{"compound": "3-atom titanium cluster on the bare (110) surface of rutile TiO2", "system": "unreacted with the surface", "method": "r2SCAN+rVV10", "remark": "this method missed its lab check; rests on an intact structure that is metastable against reacting with the surface; the flat form may be barely stable, or a saddle; depends on the slab's thickness", "energy change on going from the flat-lying to the heaped or upright form [eV]": 1.93}
{"compound": "F/Si(100) at a coverage of 13.5 atoms/nm² (starting from the clean p(2×2) buckled-dimer surface)", "system": "one impact of a neutral 25 eV Xe atom, normal incidence, aimed 0.1 Å from the highest Si atom, on a line passing 1.30 Å from F 0.8 Å above the top and 1.50 Å from F 0.6 Å above the top, slab at 0 K, depth measured below the host's highest atom, negative above it", "method": "r2SCAN molecular dynamics", "remark": "the slab is thin for this impact; one trajectory, not a mean", "projectile depth at 88.8 fs [Å]": -0.93, "projectile depth at 130.3 fs [Å]": -0.71, "projectile depth at 213.8 fs [Å]": -0.63, "projectile depth at 340.7 fs [Å]": -1.44, "projectile depth at 466.7 fs [Å]": -3.04, "projectile depth at 550.7 fs [Å]": -4.13}
{"compound": "rutile MgF2", "space_group": "P42/mnm", "system": "Ir on Mg's site, in the growth that favours it most, with chemical potentials relative to the elements of 0 eV for Ir and -7.32 eV for Mg", "method": "r2SCAN with HSE06 band edges", "remark": "an unsure finite-size correction; not checked against measurements", "formation energy at the VBM for charge state +3 [eV]": -4.74, "formation energy at the VBM for charge state +2 [eV]": -4.93, "formation energy at the VBM for charge state -3 [eV]": 27.89}
{"compound": "amorphous Zr2Al2O7", "system": "reaction Zr-O + NH3 → Zr-NH2 + H-O of one molecule with one Zr-O bond, at one 2.17 Å bond picked for a low transition state, with the attacked Zr bonded to 7 O, and the leaving O to 1 Al and 2 Zr at angles of 99° and 138° to the bond, with the molecule beside it, before it reacts", "method": "r2SCAN+rVV10", "remark": "a learned potential made the glass", "interatomic distance from the attacked Zr center to the leaving-group O [Å]": 2.19, "distance of the molecule's nitrogen atom from the attacked zirconium atom [Å]": 2.37, "distance between the N of the molecule and the transferred H [Å]": 1.02, "O···H distance (leaving atom to transferred atom) [Å]": 2.34}
{"compound": "hexagonal WC (tungsten carbide)", "space_group": "P-6m2, no. 187", "system": "one S atom captured by the W monovacancy, W vacancy creation plus S insertion beside 2 C, chemical potentials set by S2 gas and pure tungsten", "method": "RPBE on rescaled r2SCAN geometries", "remark": "not checked against measurements", "energy of solution ΔE_sol (ZPE not included) [eV]": 6.18, "energy of solution corrected for zero-point vibrations using r2SCAN frequencies [eV]": 6.21}
{"compound": "SiHCl3 adsorbed on Si-terminated IrSi(011) (b < a < c) precovered with 19.1 Ir nm⁻²", "system": "slab cell with a surface area of 1.57 nm²", "method": "RPBE//rev-vdW-DF2", "remark": "the same calculation in rev-vdW-DF2 missed its lab check on clean surfaces; the surface itself rearranges; it may split as it lands; it binds differently on the clean surface", "ΔE_ads relative to the clean surface (positive = weaker adsorption) [eV]": -0.06}
{"compound": "wurtzite gallium nitride", "space_group": "P63mc, no. 186", "system": "(Be_i + Zn_Ga) complex, q = +1, point group Cs", "method": "r2SCAN", "mean separation of the defect's beryllium atom from 2 neighbouring nitrogen atoms [Å]": 1.653, "total spin magnetic moment [μB]": 0}
{"compound": "gaseous VOF", "system": "name: fluorooxovanadium", "method": "binary-encounter-Bethe (BEB) theory on G0W0 levels//ωB97X-D3(BJ)", "remark": "not checked against measurements", "total electron-impact ionization cross section at the peak [Å²]": 6.86, "electron energy at which the ionization cross section peaks [eV]": 100}